{"compound": "amorphous Ga2O3", "system": "O atom (bonded to 3 Ga; 2.87 Å from the defect) at interstitial H (charge -1; as H on metal; nearest metals Ga at 1.5 Å, Ga at 2.5 Å, Ga at 2.8 Å, Ga at 3.0 Å and Ga at 3.2 Å)", "method": "r²SCAN", "remark": "such values missed their lab check; a learned potential made the glass; usually not the lowest form at this charge; includes a lasting rearrangement of the glass; the sign means little, as η is near 1", "nuclear quadrupole coupling constant C_Q of ¹⁷O [MHz]": -3.42, "quadrupole asymmetry parameter η": 0.99}
{"compound": "m-ZrO2", "system": "titanium incorporated on the zirconium sublattice paired with a vacancy on the oxygen sublattice (Ti(Zr)–V(O)), charge +1, spin 1/2, on the O site with 3 Zr at a mean 2.09 Å, about C1 symmetry", "method": "DD-PBE0 on HSE06 geometries", "spin population summed over all O atoms [electrons]": 0.10, "spin population summed over all Ti atoms [electrons]": 0.86, "spin population summed over all Zr atoms [electrons]": 0.04}
{"compound": "cubic TiC (titanium carbide)", "space_group": "Fm-3m", "system": "interstitial palladium (Pd(i)) diffusion", "method": "r²SCAN", "net Bader charge of the Pd atom in the transition state [e]": -0.17, "magnetic moment of Pd at the transition state [μB]": 0, "relaxation volume at the saddle point [Å^3]": 24.6, "nearest palladium-carbon distance at the transition state [angstrom]": 1.87, "nearest palladium-titanium distance at the transition state [angstrom]": 2.22}
{"compound": "hexagonal La2O3", "space_group": "P-3m1", "system": "nitrogen incorporated on the oxygen sublattice paired with zirconium incorporated on the lanthanum sublattice (N(O)–Zr(La)), charge +1, spin 1/2, on the O site with 6 La at a mean 2.73 Å, about C1 symmetry, nucleus: N with 1 Zr at 2.34 Å, 5 La at 2.64 to 3.26 Å and 1 O at 2.65 Å, part of the defect and with the most spin", "method": "HSE", "remark": "this charge is never the stable one", "PAW-sphere p spin population of the atom [electrons]": 0.521}
{"compound": "reconstructed amorphous SiO2 with F", "system": "one impact of a neutral 50 eV Ar atom, incident at 30° from the normal, on a line that passes 1.22 Å from F at the top and 0.88 Å from O 3.1 Å below the top, slab at 0 K", "method": "r²SCAN molecular dynamics", "remark": "not checked against measurements; one trajectory, not a mean; a learned potential made the glass", "number of target bonds broken and not re-formed": 0.00}
{"compound": "unsupported (-111) nanosheet comprising 6 cationic layers of m-ZrO2 (P21/c)", "system": "bare, doped with 2 Sm for Zr and 1 O vacancy per 44 Å² cell, dopants in the outermost cation layer", "method": "r²SCAN+rVV10", "remark": "not checked against measurements", "ΔE_sol for host + bixbyite Sm2O3 → Sm-doped host + monoclinic ZrO2 [eV per Sm]": -0.425, "doping-induced shift of the dopant-side vacuum level relative to the far-side vacuum level [eV]": -1.17}
{"compound": "MgAl2O4 spinel", "space_group": "Fd-3m", "system": "Ca on Al's site", "method": "DD-RSH-CAM", "remark": "a lower state may be missing; this method missed its lab check on levels", "E_ZPL (electron capture, initial charge 0) [eV]": 6.87, "reorganisation energy λ for electron capture by a centre of charge 0 [eV]": 1.56, "average vibrational quantum for electron capture by a centre of charge 0 [meV]": 73, "lower bound on the HR factor for electron capture at charge 0": 21.5, "classical barrier for nonradiative electron capture in the 0 charge state [eV]": 4.52, "PL band maximum ħω_max for radiative capture of a CBM electron in charge state 0 [eV]": 5.31}
{"compound": "GaP (gallium phosphide)", "system": "hafnium incorporated on the gallium sublattice (Hf(Ga)), net spin 1 μB at charge 0 and 2 μB at charge -1", "method": "HSE", "remark": "such values missed their lab check", "emission FWHM at 0 K for hole capture in charge state -1 [eV]": 0.11}
{"compound": "cubic Mo", "space_group": "Im-3m", "system": "brittle cleavage along a (100) sheet of La solutes occupying Mo lattice sites, 2.52 La per nm² or 1 per 4 primitive cells of the plane, neutral cell, cut between atomic planes 1.58 Å apart", "method": "RPBE on rescaled r²SCAN geometries", "remark": "the same calculation in r2SCAN missed its lab check; may be of another magnetic state", "E_seg per La atom (bulk → relaxed cleavage surface, negative values weaken cohesion) [eV]": -4.96, "relative change in relaxed cleavage energy compared with the pristine crystal [%]": -33.1}
{"compound": "amorphous In-Zn oxide (In:Zn = 2:1)", "system": "Zn atom (bonded to 4 O; 3.84 Å from the defect) at an O vacancy with one H 3.7 Å away (charge -1; as H on metal; the missing O was bonded to 1 In and 2 Zn; the metals nearest to the vacant site are Zn at 1.7 Å, In at 1.8 Å, Zn at 1.8 Å, Zn at 3.0 Å and In at 3.4 Å)", "method": "LAK on r²SCAN geometries", "remark": "such values missed their lab check; a learned potential made the glass; it may ionize in a larger cell; metals trap two of the electrons, and in HSE06 such forms are almost never as stable as charge +1", "⁶⁷Zn quadrupole coupling constant (C_Q) [MHz]": -29.6}
{"compound": "amorphous InGaZnO4 with 6.9 OH per nm²", "system": "band of the symmetric N-C stretch of CH2 bonded to C and N (mixed with the C-C stretch of CH3 bonded to C; rock of CH3 bonded to C; the higher in wavenumber of 2 such; one mode per cell) at the reacting site before the step O-H* + O-SiH2(NEt2)* → (O)2SiH2* + HNEt2 (earlier: SiH2(NEt2)2 binds at O-H and loses NEt2 as HNEt2), 1.2 nm² cell", "method": "rev-vdW-DF2", "remark": "not checked against measurements; one small patch, and a learned potential made the glass", "infrared band strength per cell for out-of-plane polarisation [km/mol]": 10}
{"compound": "supported In_4 cluster on θ-TaN(0001) terminated by a complete NH layer at the next N positions", "system": "lowest form found, unreacted with the surface", "method": "RPBE", "remark": "the same calculation in r2SCAN+rVV10 missed its lab check; a cluster changed between flat and heaped in this method; an idealized termination", "energy per atom to break the cluster up completely into isolated adatoms on the surface [eV]": -0.21, "adatom detachment energy (one atom, final state an isolated adatom) [eV]": -0.27, "cohesive energy per atom of the adsorbed cluster, including its bonding to the surface, vs. free atoms (positive = bound) [eV]": 0.97, "fragmentation energy into adsorbed clusters of 2 and 2 atoms [eV]": -0.31}
{"compound": "the product complex of the gas-phase ligand exchange Ir(acac)(cod) + TiCl4 → Ir(cod)Cl + Ti(acac)Cl3", "system": "singlet; acac: acetylacetonate, cod: 1,5-cyclooctadiene", "method": "ωB97X-D3(BJ)", "S − ΣS(free reactants) at 298 K, 1 bar [J/(mol K)]": -180.4, "length of the additional Ir-Cl bond between the two reactants [angstrom]": 2.40, "Mayer bond order (MBO) of the additional Ir–Cl bond linking the reactants": 0.44, "Hirshfeld charge of the first reactant fragment [e]": 0.18}
{"compound": "yttrium-doped ZrO2, monoclinic P21/c polymorph, 12.5% cation-site substitution, 3.12% of O sites vacant as compensation", "system": "clamped to the polar phase's (001) plane at -2% biaxial strain, in its own lowest orientation, one quasi-random Zr28Y4O62 cell", "method": "r²SCAN+rVV10", "remark": "not checked against measurements", "orientationally averaged static dielectric constant, clamped cell": 18.5, "clamped out-of-plane static dielectric constant with the long axis normal to the film and the 2-fold axis in-plane": 16.4, "average ion-clamped dielectric constant ε∞": 4.73, "smallest principal component of the clamped static dielectric tensor": 16.2, "intermediate principal static κ at fixed strain": 19.1, "highest principal static relative permittivity at constant strain": 20.1}
{"compound": "gas-phase dissociative ionization e⁻ + SiMe2(OtBu) → SiMe2 + OtBu⁺ (rearranged) + 2 e⁻", "method": "CCSD(T)//ωB97X-D3(BJ)", "remark": "not checked against measurements", "thermodynamic threshold energy at 0 K [eV]": 9.77}
{"compound": "a-GaZnO (Ga:Zn = 5:1)", "system": "O atom (neighbours Ga at 1.85 Å (which has 4 O), Ga at 1.86 Å (5 O), Ga at 1.92 Å (5 O)), defect-free, quenched sample 5, 1 eV broadening, energy scale calibrated to ZnO's measured peak", "method": "LAK with a full core hole on r²SCAN geometries", "remark": "such values missed their lab check; a learned potential made the glass", "oxygen K-edge XAS onset (0.25 Mb cross-section threshold) [eV]": 532.79, "O K-edge absorption centroid position in the 528–548 eV window [eV]": 539.33, "energy position of peak 1 of 4 in the O K-edge X-ray absorption near-edge structure [eV]": 534.7, "energy of the 2nd of 4 maxima in the oxygen K-edge X-ray absorption spectrum [eV]": 537.6, "energy of the 3rd of 4 absorption maxima at the oxygen K edge [eV]": 541.0, "X-ray absorption peak energy Ep (O K edge, 4th of 4 peaks) [eV]": 542.6}
{"compound": "Si(100)-2×1 fully terminated by H–Si–Si–H dimers", "system": "reaction Si-H* + AlMe3 → Si-Me* + AlHMe2 (ligand's swap with surface hydrogen), 1.18 nm² cell", "method": "transition-state theory on HSE06-D3(BJ)//r²SCAN+rVV10 with a ωB97M-V cluster correction", "remark": "not checked against measurements", "log10 k for the surface reaction of the adsorbed reactant (k in s⁻¹, 300 °C)": 2.4, "log10 k for the surface reaction of the adsorbed reactant (k in s⁻¹, 400 °C)": 3.7}
{"compound": "amorphous ZnSnO3", "system": "reaction Zn-O + H2 → Zn-H + H-O of one molecule with one Zn-O bond, at one 1.99 Å bond picked as typical, with the attacked Zn bonded to 4 O, and the leaving O to 4 Zn at angles of 90°, 109° and 113° to the bond", "method": "rev-vdW-DF2 on r²SCAN+rVV10 geometries", "remark": "barely checked against measurements; a learned potential made the glass; other bonds change too; probably about 0.2 eV too low, to judge by coupled cluster on molecules; the search is unsure in glasses with a metal; reducing the cations instead may be far more favourable; a higher saddle may lie on the way", "transition-state energy relative to the gas-phase molecule and pristine glass [eV]": 1.76}
{"compound": "a-InGaZnO (In:Ga:Zn = 1:3:2)", "system": "O atom (bonded to 2 Ga and 1 Zn; 3.55 Å from the defect) at interstitial H (charge +1; as a hydroxyl; nearest metals Ga at 2.4 Å, Zn at 2.6 Å, In at 3.0 Å, Ga at 3.1 Å and Zn at 3.3 Å)", "method": "HSE06 on r²SCAN geometries", "remark": "such values missed their lab check; a learned potential made the glass", "nuclear quadrupole coupling constant C_Q of ¹⁷O [MHz]": -3.86}
{"compound": "N on O's site near the interface of amorphous SiO2 on amorphous InGaZnO4 (model 2)", "system": "1.5 Å into the amorphous InGaZnO4 from interface 1", "method": "HSE", "remark": "one site in one model; the defect moves or rebonds away from this site; includes a wider rearrangement of the stack; a lower state of another sort isn't counted; an unsure charge correction; this method missed its lab check", "Et − Ev (+5/+4), a-InGaZnO4 [eV]": 1.48}
{"compound": "cubic Rh", "space_group": "Fm-3m", "system": "random substitution of rhodium by ruthenium, 12.0 per 100 lattice sites, atoms at rest, averaged over directions", "method": "r²SCAN + Kubo-Greenwood on PBEsol geometries", "residual resistivity ρ0 [μΩ-cm]": 5.3, "concentration-normalised residual resistivity of the defects [μΩ cm per % of sites]": 0.44}
{"compound": "single Ir impurity in carbon-doped silicon oxide (SiCOH) with 25% CH2 bridging", "system": "charge +3, Fermi level at mid-gap, mean over cells' lowest sites", "method": "DD-PBE0 on r²SCAN geometries", "remark": "not checked against measurements; the glass is a bond-switching model", "solution energy relative to an isolated Ir atom [eV]": 4.92}
{"compound": "(Al, V)-codoped t-ZrO2 (P42/nmc) with dopants on 3.12% and 3.12% of cation sites, respectively", "system": "stress-free, one quasi-random Zr30AlVO64 cell", "method": "r²SCAN+rVV10", "remark": "not checked against measurements", "Hill average of the bulk modulus, KH [GPa]": 185, "G_VRH [GPa]": 52}
{"compound": "amorphous MgSiO3 network", "system": "reaction Si-O + HCl → Si-Cl + H-O of one molecule with one Si-O bond, at one 1.55 Å bond picked for a low transition state, with the attacked Si bonded to 4 O, and the leaving O to 1 Si and 1 Mg at an angle of 151° to the bond", "method": "PBE0-D3(BJ) on r²SCAN+rVV10 geometries", "remark": "the same calculation in r2SCAN+rVV10 missed its lab check on reaction energies; a learned potential made the glass; other bonds change too; the search is unsure in glasses with a metal; the molecule falls apart with no barrier; the attacked bond doesn't fully break", "ΔEr with respect to the isolated gas molecule and the empty glass host (exothermic if < 0) [eV]": 0.19}
{"compound": "excess sulfur atom in a-Ta2N", "system": "mean over cells, without zero-point energy", "method": "RPBE on rescaled r²SCAN geometries", "remark": "not checked against measurements; an unconverged hop may be higher; for H in metallic glasses such barriers are mostly above the measured ones; a learned potential made the glass", "activation energy for permeation per atom relative to triplet S2 gas [eV]": 1.24}
{"compound": "OCHCC(O)O(ads) → CHCC(O)O(ads) + O(ads) on the Ir(100) surface", "method": "harmonic transition-state theory on r²SCAN+rVV10//rev-vdW-DF2", "remark": "the same calculation in rev-vdW-DF2 missed its lab check on barriers; the barrier may be too low, as DFT didn't follow the whole path", "log10 k_fwd (s⁻¹) at 200 °C": 1.3, "log10 k_fwd (s⁻¹) at 300 °C": 3.4, "log10 k_fwd (s⁻¹) at 400 °C": 4.9, "log10(k_rev/s⁻¹) at 300 °C, per site at unit coverages": 5.6}
{"compound": "bixbyite In2O3", "space_group": "Ia-3", "system": "Li on In's site, C2-symmetric In site, charge +1, 1 unpaired electron, no free-carrier scattering, 1e20 defects/cm³", "method": "PBEsol (partly with r²SCAN force constants) + T-matrix and Boltzmann transport", "remark": "the same calculation in r2SCAN missed its lab check on dopants that give free carriers; the defect's scattering is probably a little low; leaves out scattering by the defect's spin or reorientation", "lattice thermal conductivity reduction at 300 K [%]": 30, "300 K thermal resistivity rise due to defects [m K/kW]": 33}
{"compound": "B-Nb2O5", "space_group": "C2/c", "system": "B on Nb's site", "method": "DD-RSH-CAM", "remark": "this charge state isn't settled", "shortest B–O separation, defect charge +4 [angstrom]": 1.46, "distance of the B atom from the lattice site, charge +4 [angstrom]": 1.67}
{"compound": "the Σ99 (771)[1-10] symmetric tilt grain boundary in fcc Cu", "system": "pulled along its normal at 0 K with the lateral lattice held, 66-site bicrystal 2.5 Å across at its narrowest with boundaries 12 Å apart, 450 eV cutoff, strain counted from the clean bicrystal's length, tension positive", "method": "RPBE", "remark": "a lower structure of the boundary exists; a rearranged structure's, as it has already given way in part", "normal stress at 9% elongation [GPa]": 6.6, "normal stress at 12% elongation [GPa]": 9.8, "normal stress at 15% elongation [GPa]": 12.7, "normal stress at 18% elongation [GPa]": 14.9, "normal stress at 19.5% elongation [GPa]": 15.7, "normal stress at 20.25% elongation [GPa]": 16.0}
{"compound": "hydroxylated anatase TiO2(001) with 4.7×10¹⁴ cm⁻² terminal OH groups", "system": "reaction O-H* + O-Ti(C5Me5)(OMe)2* → (O)2Ti(C5Me5)(OMe)* + MeOH (later ligand exchange; following O-H* + Ti(C5Me5)(OMe)3 → O-Ti(C5Me5)(OMe)2* + MeOH; the grafted Ti is bonded to one O of the surface), 1.28 nm² cell", "method": "RPBE//r²SCAN+rVV10", "remark": "r2SCAN+rVV10 missed its lab check on barriers; a lower path may exist", "energy barrier [eV]": 0.53, "activation energy of the reverse reaction starting from the adsorbed products [eV]": 0.08, "overall activation energy, largest rise from any state to a later one, with desorption included [eV]": 0.53}
{"compound": "O vacancy decorated with 2 H atoms near the amorphous HfO2/amorphous SiO2 interface", "system": "2.0 Å into the amorphous HfO2 from interface 1", "method": "HSE", "remark": "one site in one model", "net spin moment, q = +1 [μB]": 1, "maximum on-site spin moment from Hirshfeld partitioning, on Hf, charge state +1 [μB]": 0.33}
{"compound": "Ta2N", "space_group": "P-31m", "system": "Sb on N's site, the lowest of the inequivalent sites, rich limits set by the pure elements or spontaneous vacancies, ignoring other compounds", "method": "optB86b-vdW on r²SCAN geometries", "remark": "not checked against measurements", "heat of solution of bulk antimony at the Ta-rich limit [eV]": 6.91, "heat of solution of bulk antimony at the N-rich limit [eV]": 10.00}